{"formula": "Ti6PdSb", "sg": "Pm-3", "xc": "GGA-PBEsol", "remark": "without LO-TO splitting", "highest Γ-point phonon frequency [cm-1]": 326}
{"formula": "selenium trioxide (SeO3)", "sg": "P21/c", "xc": "r²SCAN+D3(BJ)", "remark": "without LO-TO splitting", "highest Γ-point phonon frequency [cm-1]": 1066}
{"formula": "ScGeTe3", "sg": "P-31m", "xc": "PET-OMat-S+D3(BJ) (machine-learned potential)", "remark": "without LO-TO splitting", "highest Γ-point phonon frequency [cm-1]": 292}
{"formula": "SnV4O2Se", "sg": "P-6m2", "xc": "GGA-PBEsol", "remark": "without LO-TO splitting", "highest Γ-point phonon frequency [cm-1]": 465}
{"formula": "L10 AuCu", "sg": "P4/mmm", "case": "-1% uniaxial strain along [110]", "xc": "GGA-PBEsol", "remark": "without LO-TO splitting", "highest Γ-point phonon frequency [cm-1]": 205}
{"formula": "YPd3Al2", "sg": "P6/mmm", "xc": "PET-OMat-S (machine-learned potential)", "remark": "without LO-TO splitting", "highest Γ-point phonon frequency [cm-1]": 344}
{"formula": "BiAuRb2", "sg": "Cmcm", "xc": "HSE", "remark": "without LO-TO splitting", "highest Γ-point phonon frequency [cm-1]": 148}
{"formula": "Au4K6BrCl", "sg": "I4/mmm", "xc": "BEEF-vdW", "remark": "without LO-TO splitting", "highest Γ-point phonon frequency [cm-1]": 143}
{"formula": "Zn5MgS2Se4", "sg": "Cm", "xc": "r²SCAN", "remark": "without LO-TO splitting", "highest Γ-point phonon frequency [cm-1]": 349}
{"formula": "Al3RuIrMo3", "sg": "P3m1", "xc": "GGA-PBEsol", "remark": "without LO-TO splitting", "highest Γ-point phonon frequency [cm-1]": 401}
{"formula": "VCsBr6", "sg": "C2/m", "xc": "r²SCAN", "remark": "without LO-TO splitting", "highest Γ-point phonon frequency [cm-1]": 228}
{"formula": "AlNiCuHf", "sg": "P63mc", "xc": "GGA-PBEsol", "remark": "without LO-TO splitting", "highest Γ-point phonon frequency [cm-1]": 347}